First-principles data

compound	symmetry	case	method	result
CsKTeCl6	F-43m, #216	(111)-plane biaxial strain: +1.5%	HSE06 hybrid DFT	theoretical smallest direct gap 3.663 eV
GaBAs2	P-6m2, #187	in the unit cell of GaBP2	rVV10	theoretical smallest direct gap 0.615 eV
ordered In0.875Al0.125P0.75As0.25	Pm, #6	-	DFT (PBE)	energy of formation -0.30 eV per atom
Cs2ScTlCl6	Fm-3m, #225	-	DFT-LDA	theoretical band gap 3.06 eV
BiInSb2Te6	R3m, #160	-	DFT-LDA	density of states within about 0.2 eV of the Fermi level 0.077 states/eV per atom
Sc2V2GeSi	P4mm	+1% uniaxial strain along [100]	PET-OMat-S (machine-learned potential)	energy relative to the unstrained cell -0.052 meV/atom; uniaxial stress, positive in tension -0.112 GPa
AgBiO3	R-3	+3.6% uniaxial strain along [0001], other dimensions held	PET-OMat-S (machine-learned potential)	energy relative to the unstrained cell 4.486 meV/atom; uniaxial stress, positive in tension 2.464 GPa
CaZnO2	P-6m2, #187	-	MACE-MPA-0 (machine-learned potential)	lowest optical phonon at the zone centre (negative if imaginary) -139.7 cm⁻¹
TiW2NbO8	Pmmm	+1% uniaxial strain along [010]	DFT (PBE)	volume 11.5 Å³ per atom
HfZr2S3Se3	P3m1, #156	-1.5% [11-20] uniaxial strain	r2SCAN+D3(BJ)	volume 23.7 Å³ per atom
In6MnSi2O9	Fm-3m	-	r2SCAN meta-GGA	largest spin moment on one atom 3.430 μB
InAl2AsP2	Cm	-	DFT (PBE)	lowest optical phonon at the zone centre (negative if imaginary) 79.45 cm⁻¹
ordered Y3Sc0.5Ga0.5N4	P2/m, #10	-	HSE06 hybrid DFT	theoretical band gap 1.30 eV
SnGeSi10	Cm	-	PBE0@PBE	theoretical band gap 1.48 eV
Bi3SbTe6	-	two-dimensional crystal, +1.2% in-plane biaxial strain	DFT (PBEsol)	energy relative to the unstrained cell 1.861 meV/atom; mean in-plane stress, positive in tension 0.832 N/m
TiNbAl6	C2/m, #12	-	r2SCAN meta-GGA	volume 15.7 Å³ per atom
1T-NbSe2	-	-	r2SCAN meta-GGA	density of states within about 0.2 eV of the Fermi level 0.617 states/eV per atom; mean Fermi velocity 4.411 10⁵ m/s
Te-I	-	(0001)-plane biaxial strain: +1.5%	DFT-LDA	lowest optical phonon at the zone centre (negative if imaginary) 80.90 cm⁻¹
Ga3AlN2As2	Cmm2	-	DFT (PBEsol)	energy of formation -0.26 eV per atom
BePbSSe	P3m1, #156	-	rev-vdW-DF2	volume 24.3 Å³ per atom
ordered Hf0.25Zr0.75Se2	I-42m, #121	-	DFT (PBEsol)	volume 23.3 Å³ per atom
Ni4SbB3O10	Cm	-	PBE+U	net moment 0.00 μB per atom
ordered Al0.5Ga0.5N	P3m1, #156	P = 3 GPa	HSE06 hybrid DFT	theoretical band gap 4.02 eV
Pt2GaBi	Pmmn, #59	(001)-plane biaxial strain: -1%	DFT (PBEsol)	density of states within about 0.2 eV of the Fermi level 0.389 states/eV per atom; energy relative to the unstrained cell 2.002 meV/atom; mean in-plane stress, positive in tension -1.560 GPa